Calculations on the reaction Ru(chd)(CO)3 → C9H7O3Ru* + H* (by C-H scission, on the surface's metal atoms; Ru(chd)(CO)3 = tricarbonyl(1,3-cyclohexadiene)ruthenium) at a full inhibitor layer of butanethiol (bound by BuSH → C4H9S* + ½ H2; 5.6 per nm²) on clean TiN(100) (1.78 nm² slab cell, gas phase at 10 Pa) with transition-state theory on r²SCAN+rVV10 (remark: not checked against measurements; from a constrained structure, not a true saddle; its electronic state is in doubt; the inhibitors move aside, over an unknown barrier; the reference layer relaxed to a lower form; with estimated vibrations) yield an activation energy of the reaction from the adsorbed state, from the local Arrhenius slope at 250 °C of 5.33 eV, a log10 of the pre-exponential factor for the reaction from the adsorbed state in s⁻¹ at 250 °C of 12.3 and a log k (base 10, k in s⁻¹) for the surface reaction from the adsorbed state at 250 °C of -39.0.
With transition-state theory on rev-vdW-DF2//r²SCAN+rVV10, we obtain for the reaction Hf(NEtMe)4 → HfC12H32N4(H)* (in which the surface's O-H bond parts, with what it took from the surface in brackets; Hf(NEtMe)4 = tetrakis(ethylmethylamido)hafnium) at a full inhibitor layer of (dimethylamino)trimethylsilane (bound by SiMe3(NMe2) + H* → SiC3H9* + C2H7N; 2.5 per nm²) on non-crystalline HfO2 with 6.7 surface OH groups per square nanometer (1.19 nm² slab cell, gas phase at 10 Pa) (remark: not checked against measurements; an unconfirmed saddle; one patch of a glass that a learned potential made; with estimated vibrations) an activation energy of the reaction from the adsorbed state, from the local Arrhenius slope at 250 °C of 0.68 eV, a log k (base 10, k in s⁻¹) for the surface reaction from the adsorbed state at 250 °C of 6.0 and a base-10 logarithm of the per-site forward rate in s⁻¹ at 250 °C, assuming no reverse reaction of -3.9.
With transition-state theory on ωB97M-V//r²SCAN+rVV10, we obtain for the reaction [C6H6N]* + W(CO)6 → [C6H6N]W(CO)5* + CO at a full inhibitor layer of aniline (bound by aniline + OH* → C6H6N* + H2O; 4.5 per nm²) on amorphous Al2O3 with 7.2 OH per nm² (1.11 nm² cell, gas at 10 Pa) (remark: not checked against measurements; a structure isn't fully relaxed; from a constrained structure, not a true saddle; one patch of a glass that a learned potential made; the slab has a lower form; with estimated vibrations) an activation energy of the reaction from the adsorbed state, from the local Arrhenius slope at 250 °C of 4.88 eV, a log k (base 10, k in s⁻¹) for the surface reaction from the adsorbed state at 250 °C of -34.8 and a log10 of the probability of reaction per gas-surface collision at 250 °C of -48.6.
Calculations on the reaction HfCpCl3 → C5H4Cl3Hf* + H* (by C-H scission; HfCpCl3 = trichloro(cyclopentadienyl)hafnium) at a full inhibitor layer of bis(dimethylamino)dimethylsilane (bound by SiMe2(NMe2)2 → SiC6H17N2* + ½ H2; 1.9 per nm²) on clean Ru(0001) surface (1.57 nm² slab cell, gas phase at 10 Pa) with transition-state theory on optB88-vdW//r²SCAN+rVV10 (remark: not checked against measurements; the inhibitors move aside, over an unknown barrier; with estimated vibrations) yield an activation energy of the reaction from the adsorbed state, from the local Arrhenius slope at 250 °C of 1.37 eV, a log k (base 10, k in s⁻¹) for the surface reaction from the adsorbed state at 250 °C of -1.2, a log10 of the back-reaction rate constant in s⁻¹ at 250 °C of -0.3 and a log10 of the probability of reaction per gas-surface collision at 250 °C of -12.9.
With transition-state theory on rev-vdW-DF2//r²SCAN+rVV10, we obtain for the reaction MoCl5 → MoCl4* + Cl* at a full inhibitor layer of 1,2-ethanedithiol (bound by ethanedithiol → C2H4* + 2 S* + H2; 2.0 per nm²), less one molecule per cell, on clean W(110) surface (1.48 nm² slab cell, gas phase at 10 Pa) (remark: not checked against measurements; the inhibitors move aside, over an unknown barrier; with estimated vibrations) an activation energy of the reaction from the adsorbed state, from the local Arrhenius slope at 400 °C of 0.39 eV, a log k (base 10, k in s⁻¹) for the surface reaction from the adsorbed state at 400 °C of 10.3, a log10 of the back-reaction rate constant in s⁻¹ at 400 °C of 4.2 and a log10 of the probability of reaction per gas-surface collision at 400 °C of 0.0.
With transition-state theory on HSE06-D3(BJ)//r²SCAN+rVV10, we obtain for the reaction N-H* + Ru(EtCp)2 → N-Ru(EtCp)* + EtCpH (Ru(EtCp)2 = bis(ethylcyclopentadienyl)ruthenium) at a full inhibitor layer of benzotriazole (bound by benzotriazole + NH2* → C6H4N3* + NH3; 3.4 per nm²), less one molecule per cell, on amorphous Si3N4, surface groups: 4.3 NH2/nm² + 4.3 NH/nm² (1.16 nm² slab cell, gas phase at 10 Pa) (remark: not checked against measurements; its edge-sharing tetrahedra may be unusually reactive; one patch of a glass that a learned potential made; the slab has a lower form; with estimated vibrations) an activation energy of the reaction from the adsorbed state, from the local Arrhenius slope at 250 °C of 3.04 eV, a log k (base 10, k in s⁻¹) for the surface reaction from the adsorbed state at 250 °C of -16.3, a log10 of the back-reaction rate constant in s⁻¹ at 250 °C of 5.7, an Ea,des of the gaseous product at 250 °C (Arrhenius) of 0.58 eV, a log10 of the desorption rate constant of the gaseous product in s⁻¹ at 250 °C of 12.8 and a log10 of the probability of reaction per gas-surface collision at 250 °C of -24.9.
With transition-state theory on ωB97M-V//r²SCAN+rVV10, we obtain for the reaction O-H* + Ru(cymene)(chd) → O-Ru(cymene)(chd·H)* (Ru(cymene)(chd) = (1,3-cyclohexadiene)(p-cymene)ruthenium) at a full inhibitor layer of bis(dimethylamino)dimethylsilane (bound by SiMe2(NMe2)2 + H* → SiC4H12N* + C2H7N; 2.1 per nm²) on amorphous SiO2 with 4.1 OH per nm² (1.45 nm² cell, gas at 10 Pa) (remark: not checked against measurements; an unconfirmed saddle; one patch of a glass that a learned potential made; the slab has a lower form; with estimated vibrations) an activation energy of the reaction from the adsorbed state, from the local Arrhenius slope at 250 °C of 1.60 eV, a log k (base 10, k in s⁻¹) for the surface reaction from the adsorbed state at 250 °C of -3.5, a log10 of the back-reaction rate constant in s⁻¹ at 250 °C of 10.2 and a base-10 logarithm of the per-site forward rate in s⁻¹ at 250 °C, assuming no reverse reaction of -9.0.
With transition-state theory on rev-vdW-DF2//r²SCAN+rVV10, we obtain for the reaction O-H* + MoOCl4 → O-MoOCl3* + HCl on amorphous Ta2O5 with 4.7 OH per nm² (1.27 nm² cell, gas at 10 Pa) (remark: this method missed its lab check on sticking probabilities; a lower path may exist; a proton moves first, over the path's highest saddle; includes a surface proton's move; one patch of a glass that a learned potential made; other bonds change too; the slab has a lower form) an activation energy of the reaction from the adsorbed state, from the local Arrhenius slope at 250 °C of 0.19 eV and a log k (base 10, k in s⁻¹) for the surface reaction from the adsorbed state at 250 °C of 10.8.